First-principles data

Within harmonic transition-state theory on RPBE//rev-vdW-DF2, the step BH₃* + F* → BH₂* + HF* on Rh(111) with a preadsorbed F coverage of 11.9 nm⁻² (slab area 1.01 × 10⁻¹⁴ cm² per cell) (remark: an adsorbed state may be short-lived; only an estimate, as no saddle converged) is found to have a log10 of the backward rate constant in s⁻¹ (300 °C, per site at unit coverages) of -10.5.
An O atom (in CrHO3; bonded to Cr; one of 2 alike) of the adsorbed product of the step O-CrO2Cl* + H2O → O-CrO2(OH)* + HCl (earlier: CrO2Cl2 binds at O-H and loses Cl as HCl) on (101)-oriented α-cristobalite SiO₂ with a single-silanol surface concentration of 4.9 × 10¹⁴ cm⁻² (surface coverage 0.61 nm⁻²) was studied in r2SCAN ΔSCF on r2SCAN+rVV10 geometries (remark: its lab check passed, but had no case like this; the product may have lower forms), where its initial-state part of the O 1s shift (relative to the substrate's own line) equals 0.72 eV.
(001)-oriented polar orthorhombic Hf₀.₅Zr₀.₅O₂ (space group Pca2_1) between short-circuited titanium-terminated TiN(111) electrodes (8 cation planes thick, ordered alloy, rock-salt TiN strained to fit the film, abrupt single-domain model, polarization counted from cubic fluorite, polarized from bottom to top, with one added H atom between cation planes 7 and 8 from the bottom, one per 79 Å², neutral cell, planes counted from the interface that the polarization points away from) was studied in r2SCAN+rVV10 (remark: not checked against measurements; the film became distorted at an interface), where its out-of-plane polar cation-anion offset in cation plane 2 equals 0.26 Å, its out-of-plane polar cation-anion offset in cation plane 3 equals 0.27 Å, its out-of-plane polar cation-anion offset in cation plane 4 equals 0.27 Å, its out-of-plane polar cation-anion offset in cation plane 5 equals 0.27 Å, its out-of-plane polar cation-anion offset in cation plane 6 equals 0.27 Å and its out-of-plane polar cation-anion offset in cation plane 7 equals 0.20 Å.
the reaction HfCp(NH)Cl* → Hf(NH)Cl* + (Cp)* on Hf/N-terminated HfN(100) was studied in rev-vdW-DF2 (remark: the barrier may be too low, as DFT didn't follow the whole path; a much lower path may exist; DFT didn't follow the whole path), where its Hf-C distance in the transition state (breaking bond) equals 2.87 Å, its magnitude of the transition state's imaginary frequency (rigid slab) equals 51 cm-1, its net Bader charge on the adsorbate in the transition state equals -0.98 e and its zero-point correction to the forward barrier equals -0.07 eV.
Within DFT (r2SCAN), W diffusion along the (10-13)[1-210] symmetric tilt grain boundary in hcp Ru (remark: this method missed its lab check) is found to have a segregation energy from its most stable site in bulk Ru (negative if bound) of -0.28 eV.
Within HSE06 ΔSCF on r2SCAN+rVV10 geometries, a surface Ga atom (bonded to 3 N, and to C of the adsorbate; 0.2 Å above the adsorbate-free surface's top heavy atom) beside reacted SiHMe3 (split into C2H7Si (on N) and CH3 (on Ga)) on bare GaN(101̄0) surface (surface coverage 1.01 nm⁻²) (remark: its lab check passed, but had no case like this; other products may be lower) is found to have a core-level Ga 2p3/2 binding-energy shift (relative to the substrate's own line) of 0.32 eV.
A surface Zr atom (bonded to 6 O, and to Cl of the adsorbate; 1.5 Å below the adsorbate-free surface's top heavy atom; one of 2 alike) beside intact adsorbed MoOCl4 on hydroxylated monoclinic ZrO2(-111), with 4.5 bridging OH per nm² (coverage 0.75 per nm²) was studied in r2SCAN on r2SCAN+rVV10 geometries (remark: a bond of the surface opens), where its Bader charge of Zr (ground state) equals 2.63 e, its Bader charge of Zr (with the core hole, counting its charge) equals 2.67 e and its range of the initial-state Zr 3d5/2 shifts over the like atoms (highest less lowest) equals 0.25 eV.
An O atom (neighbours Ga at 1.75 Å (which has 3 O), Ga at 1.90 Å (4 O), Zn at 1.96 Å (4 O); 2.95 Å from the defect) at an O vacancy (charge +2; the missing O was bonded to 2 In and 1 Ga; nearest metals In at 2.4 Å, Ga at 2.5 Å, In at 2.6 Å, Ga at 3.2 Å and In at 3.4 Å) in low-density a-InGaZnO₄ (ρ = 5.24 g/cm³) (broadened by 1 eV, energy scale aligned to the experimental peak of ZnO) was studied in r2SCAN with a full core hole (remark: such values missed their lab check; a learned potential made the glass), where its onset of the O K-edge absorption (where the cross-section reaches 0.25 Mb) equals 531.31 eV, its centroid of the O K-edge absorption (over 528 to 548 eV) equals 538.70 eV, its peak energy of the O K-edge absorption (1st of 4 peaks) equals 531.8 eV, its peak energy of the O K-edge absorption (2nd of 4 peaks) equals 533.5 eV, its peak energy of the O K-edge absorption (3rd of 4 peaks) equals 535.5 eV and its peak energy of the O K-edge absorption (4th of 4 peaks) equals 537.6 eV.
Within ωB97M-V//ωB97X-D3(BJ), gaseous Co(PMe3) (name: (trimethylphosphine)cobalt) (remark: not checked against measurements; a ground state's spin is unsure; spin-contaminated) is found to have an adiabatic electron affinity (the anion is in loosely held pieces) of 0.24 eV.
An O atom (in a molecule with no bond to the surface; bonded to H and C; donating an H bond to O) of intact adsorbed tBuCOOH on hydroxylated (0001) surface of α-Al₂O₃ with a bridging OH density of 15.3 nm⁻² (surface coverage 0.73 nm⁻²) was studied in r2SCAN on r2SCAN+rVV10 geometries, where its Bader charge of O (ground state) equals -1.28 e, its Bader charge of O (with the core hole, counting its charge) equals -0.74 e and its adsorbate's gain of Bader electrons with the core hole (which overstates the charge transfer) equals 0.12.
interstitial H near the pseudomorphic Al₀.₅Ga₀.₅N/GaN(0001) interface (2.4 Å into the Al0.5Ga0.5N from interface 1, the Ga face, (0001), of GaN against Al0.5Ga0.5N, bonded to 1 N at charge +1, bonded to 1 Al + 2 Ga at charge -1) was studied in hybrid DFT (HSE06) (remark: one site in one model; this method missed its lab check), where its effective correlation energy U (charge 0) equals -1.70 eV.
the reaction CH3CH(CH3)OH* → CH3C(CH3)OH* + H* on Mo(110) precovered with 1.7 C6H6 per nm² (1.75 nm² cell) was studied in harmonic transition-state theory on r2SCAN+rVV10//rev-vdW-DF2 (remark: the same calculation in rev-vdW-DF2 missed its lab check on clean surfaces' barriers; may be too fast, as any rise to the separated fragments isn't counted), where its log10 of the forward rate constant in s⁻¹ (200 °C) equals 3.8, its log10 of the forward rate constant in s⁻¹ (300 °C) equals 5.4 and its log10 of the forward rate constant in s⁻¹ (400 °C) equals 6.5.
An ordered monolayer of the phosphonic acid C8H19O3P (R-PO(OH)2 → RPO3H* + ½ H2, R = octyl) on bare RuAl(110) surface (molecular coverage 3.19 nm⁻², 2 per periodic cell) was studied in optB88-vdW on rev-vdW-DF2 geometries (remark: not checked against measurements; r2SCAN+rVV10's magnetism here may be an artefact), where its reaction energy per molecule (from the uncoated surface and the gas, negative if favourable) equals -2.95 eV.
Within r2SCAN+rVV10, a 3-atom Mn cluster on W(110), with half a layer of O in threefold hollows (2×1) (lowest form found, including any reaction with the surface) (remark: this method missed its lab check; it reacts with the surface, and a lower structure may well be missing) is found to have a binding energy per atom against isolated adatoms (positive if bound) of 0.47 eV and a binding energy per atom against free atoms (positive if bound) of 3.19 eV.
Mg on Hf's site next to interstitial Cu in monoclinic HfO2 in P21/c (charge 0, spin 1/2, about C1 symmetry, nucleus: Cu with 4 O at 1.90 to 1.95 Å, 1 Mg at 2.46 Å and 1 Hf at 2.65 Å, part of the defect and with the most spin) was studied in r2SCAN on HSE06 geometries (remark: not checked against measurements), where its quadrupole coupling eQVzz/h of ⁶³Cu equals 23.8 MHz.
the C₂H₄* + O* → CH₂CH* + OH* step on the (100) surface of Ir was studied in optB88-vdW//rev-vdW-DF2 (remark: the same calculation in rev-vdW-DF2 missed its lab check), where its activation barrier from the separately adsorbed reactants equals 1.02 eV.